Calculated properties

Within DFT (r2SCAN), iron cobalt boride (FeCoB₂) (Pmc2₁, No. 26) (remark: the magnetic order is undecided) is found to have a magnetization M of 0.00 μB per atom.

the tetragonal FePt(100)/tetragonal BaSe₃(101) interface was studied in r²SCAN+rVV10 (remark: this method failed a lab check: work of separation), where its interface separation energy equals 1.66 J m-2.